Computed values

gas-phase protolysis Ni(CH2CHCH2)Cp + H2O2 → Ni(OOH)Cp + CH3CHCH2
functional: ωB97X-D3(BJ)
new Ni–O bond length in the first product: 1.82 Å
Mayer bond order (MBO) of the newly formed Ni–O bond in the first product: 1.04
q_Hirshfeld(Ni) in product 1: 0.29 e
length of the newly formed H–C bond in the second product: 1.10 Å
H-C Mayer BO (bond formed, product 2): 0.96

the product complex of the gas-phase ligand exchange Ni(acac)2 + AlI3 → Ni(acac)I + Al(acac)I2, triplet; acac: acetylacetonate
functional: ωB97X-D3(BJ)
Ni–O separation for the bond that undergoes scission in the reaction: 1.98 Å
nickel-oxygen bond order from Mayer analysis for the bond that the reaction breaks: 0.71
Al–I separation for the bond that undergoes scission in the reaction: 4.04 Å
aluminum-iodine bond order from Mayer analysis for the bond that the reaction breaks: 0.06
Ni–I distance (bond formed in the reaction): 2.54 Å
MBO(Ni–I) for the bond formed during the reaction: 0.83